First-principles data

[DFT-r2SCAN] tetragonal GaReGe [P4/nmm, No. 129]: shear modulus = 152.4 GPa, Young's modulus = 366 GPa
[r2SCAN+rVV10] Sc2ClF5 [Imm2]: shear modulus = 25 GPa, Young's modulus = 59 GPa
[r2SCAN+rVV10] CsK2As [Fm-3m]: shear modulus = 11 GPa, Young's modulus = 27 GPa
[DFT-r2SCAN] Ti2B5 [R-3m]: shear modulus = 99.6 GPa, Young's modulus = 264 GPa
[r2SCAN+rVV10] CsPSO6 [P21]: shear modulus = 11 GPa, Young's modulus = 29 GPa
[DFT-PBE] cubic Al5Ni8Nb3 [Pm-3m, No. 221]: shear modulus = 48 GPa, Young's modulus = 133 GPa
[DFT-PBE] tungsten: shear modulus = 150 GPa, Young's modulus = 387 GPa [measured: shear modulus 150 GPa (approximate), Young's modulus 400 GPa (bcc)]
[DFT-r2SCAN] CdSeSO7 [P-1]: shear modulus = 11 GPa, Young's modulus = 24 GPa
[DFT-PBE] RhH [Fm-3m], no spin: shear modulus = 50 GPa, Young's modulus = 140 GPa
[DFT-r2SCAN] orthorhombic GaIrEu [Pnma, No. 62]: shear modulus = 25 GPa, Young's modulus = 69 GPa
[DFT-PBE] rhombohedral GdBN2 [R-3m, No. 166]: shear modulus = 35 GPa, Young's modulus = 96 GPa
[DFT-r2SCAN] NiAs-type cobalt monoantimonide: shear modulus = 77 GPa, Young's modulus = 196 GPa